r²SCAN+rVV10 predicts that CoCp2 adsorbed on fluorinated rutile SnO2(110), with 4.7 terminal F and 4.7 bridging F per nm² (molecularly adsorbed at 0.78 per nm²) (remark: a self-trapped state could be lower; the gap nearly closes, so it's sensitive to the cell and method) has a nonlocal dispersion contribution to the adsorption energy of -0.49 eV.